Calculated properties

In experiments on BiMnO3 (perovskite), the density is 8.43 g/cm³ (from unit-cell volume). orthorhombic bismuth manganese trioxide was studied in r²SCAN+U, where its ρ_calc equals 8.56 g cm⁻³ and its energy relative to the most stable decomposition products equals 32 meV/atom. Within r²SCAN+U, MnAsO4·H2O in C2/c, No. 15 is found to have a ρ_calc of 3.66 g cm⁻³ and an energy relative to the most stable decomposition products of -27 meV/atom. Within PBE, Na4O(O2) in Pmna is found to have a ρ_calc of 2.27 g cm⁻³ and an atomisation energy per atom of 3.02 eV per atom. Tl2PbSb2O5 in Cm, No. 8 (treated as non-magnetic) was studied in vdW-DF-cx, where its ρ_calc equals 7.91 g cm⁻³. palladium cobalt oxide delafossite was studied in r²SCAN+U, where its ρ_calc equals 7.99 g cm⁻³, its energy relative to the most stable decomposition products equals -17 meV/atom and its N(E_F) equals 0.12 per eV per atom. MgPb5 in P-3m1 (no spin) was studied in r2SCAN, where its ρ_calc equals 9.83 g cm⁻³, its atomisation energy per atom equals 2.59 eV per atom and its N(E_F) equals 0.48 per eV per atom. Within r2SCAN, Na2W2Re2O13 in I4/mmm, No. 139 is found to have a ρ_calc of 7.05 g cm⁻³, an energy relative to the most stable decomposition products of 77 meV/atom, an atomisation energy per atom of 5.72 eV per atom and a N(E_F) of 0.17 per eV per atom. RbGd2F7 in C2/m, No. 12 was studied in PBE, where its ρ_calc equals 5.66 g cm⁻³, its energy relative to the most stable decomposition products equals 47 meV/atom and its atomisation energy per atom equals 5.40 eV per atom. Measurements on Cs2BaBr4 (phase not stated) find a density of 4.4 g/cm³ (Eu-doped). Cs2BaBr4 in P-4, No. 81 was studied in r²SCAN+rVV10, where its ρ_calc equals 4.44 g cm⁻³, its energy relative to the most stable decomposition products equals 23 meV/atom and its atomisation energy per atom equals 3.64 eV per atom. Measurements on K3CoF6 (phase not stated) find a density of 3.11 g/cm³. tripotassium hexafluorocobaltate in P21/c, No. 14 (treated as non-magnetic) was studied in r²SCAN+U, where its ρ_calc equals 3.10 g cm⁻³. Within r²SCAN+rVV10, MgIn2Se4 in I-42m is found to have a ρ_calc of 4.82 g cm⁻³ and an atomisation energy per atom of 3.46 eV per atom. As measured, TlCaCl3 (phase not stated) has a density of 3.77 g/cm³. TlCaCl3 in Pm-3m was studied in r2SCAN, where its ρ_calc equals 3.83 g cm⁻³, its energy relative to the most stable decomposition products equals 48 meV/atom and its atomisation energy per atom equals 3.71 eV per atom. As measured, CsCaBr3 (Pm-3m) has a density of 3.72 g/cm³ (Eu2+-doped). cubic cesium calcium tribromide was studied in r2SCAN, where its ρ_calc equals 3.68 g cm⁻³, its energy relative to the most stable decomposition products equals -16 meV/atom and its atomisation energy per atom equals 3.61 eV per atom. Experiment gives MnMoO4 (α, C2/m) a density of 4.05 g/cm³ (297 K, pycnometry). wolframite-type MnMoO4 in P2/c was studied in r²SCAN+U+rVV10, where its ρ_calc equals 5.26 g cm⁻³ and its energy relative to the most stable decomposition products equals -85 meV/atom. Cr2VO6 in Pna21, No. 33 was studied in r²SCAN+U+rVV10, where its ρ_calc equals 4.81 g cm⁻³ and its energy relative to the most stable decomposition products equals 15 meV/atom. Within PBE, ScReC2 in P63/mmc, No. 194 is found to have a ρ_calc of 9.82 g cm⁻³, an atomisation energy per atom of 7.27 eV per atom and a N(E_F) of 0.06 per eV per atom. Within r²SCAN+rVV10, ScSeBr in P3m1, No. 156 is found to have a ρ_calc of 4.24 g cm⁻³, an energy relative to the most stable decomposition products of 42 meV/atom and an atomisation energy per atom of 4.72 eV per atom. Within r²SCAN+D4, PtZrSe2S2 in R-3m, No. 166 is found to have a ρ_calc of 6.05 g cm⁻³. In the lab, PdAs2 (Pa-3) shows a density of 7.9 g/cm³. palladium diarsenide in Pa-3, No. 205 was studied in r2SCAN, where its ρ_calc equals 7.77 g cm⁻³, its energy relative to the most stable decomposition products equals -102 meV/atom, its atomisation energy per atom equals 3.62 eV per atom and its N(E_F) equals 0.14 per eV per atom. Experimentally, MoOCl3 (monoclinic, P21/c) has a density of 3.151 g/cm³ (single crystal, X-ray density, X-ray diffraction). molybdenum trichloride oxide in P42/mnm, No. 136 was studied in r²SCAN+rVV10, where its ρ_calc equals 3.37 g cm⁻³, its energy relative to the most stable decomposition products equals 15 meV/atom and its atomisation energy per atom equals 3.96 eV per atom. Tl3Hg2F7 in I4/mmm was studied in r2SCAN, where its ρ_calc equals 8.24 g cm⁻³, its energy relative to the most stable decomposition products equals 61 meV/atom and its atomisation energy per atom equals 2.82 eV per atom. NaYO2 in C2/c was studied in PBE, where its ρ_calc equals 4.29 g cm⁻³, its energy relative to the most stable decomposition products equals -111 meV/atom and its atomisation energy per atom equals 5.68 eV per atom. NiMo2O6 in P21/c, No. 14 was studied in r²SCAN+U, where its ρ_calc equals 5.90 g cm⁻³. Within r²SCAN+rVV10, CsMn2SnAs3 in Pmm2, No. 25 is found to have a ρ_calc of 5.20 g cm⁻³, an energy relative to the most stable decomposition products of 109 meV/atom, an atomisation energy per atom of 3.29 eV per atom and a N(E_F) of 0.18 per eV per atom. YbTiGe in P4/nmm, No. 129 was studied in r2SCAN, where its ρ_calc equals 7.71 g cm⁻³, its energy relative to the most stable decomposition products equals 2 meV/atom, its atomisation energy per atom equals 4.22 eV per atom and its N(E_F) equals 1.49 per eV per atom. Ni3RhGa4 in R3, No. 146 was studied in r2SCAN, where its ρ_calc equals 9.07 g cm⁻³, its energy relative to the most stable decomposition products equals 37 meV/atom, its atomisation energy per atom equals 4.29 eV per atom and its N(E_F) equals 0.57 per eV per atom. Within r2SCAN, MgSn2F6 in P21/c, No. 14 is found to have a ρ_calc of 4.25 g cm⁻³ and an atomisation energy per atom of 4.35 eV per atom. Gd2Th5O13 in P1, No. 1 was studied in r2SCAN, where its ρ_calc equals 9.25 g cm⁻³, its energy relative to the most stable decomposition products equals 34 meV/atom and its atomisation energy per atom equals 7.78 eV per atom. NaTaCrH6 in F-43m, No. 216 was studied in PBE, where its ρ_calc equals 6.62 g cm⁻³, its energy relative to the most stable decomposition products equals 55 meV/atom and its atomisation energy per atom equals 3.02 eV per atom. Cr2BeB6 in P6/mmm, No. 191 (treated as non-magnetic) was studied in r2SCAN, where its ρ_calc equals 4.53 g cm⁻³, its atomisation energy per atom equals 5.45 eV per atom and its N(E_F) equals 0.443 per eV per atom. Within r2SCAN, NbVC2 in R-3m, No. 166 is found to have a ρ_calc of 6.87 g cm⁻³, an energy relative to the most stable decomposition products of 84 meV/atom, an atomisation energy per atom of 7.12 eV per atom and a N(E_F) of 0.39 per eV per atom. In the lab, Sr (Fm-3m) shows a density of 2540 kg/m³ (293 K) and a cohesive energy of 165 kJ/mol (enthalpy of atomization). face-centered cubic strontium was studied in r2SCAN, where its ρ_calc equals 2.54 g cm⁻³, its energy relative to the most stable decomposition products equals 0 meV/atom, its atomisation energy per atom equals 1.80 eV per atom and its N(E_F) equals 0.69 per eV per atom.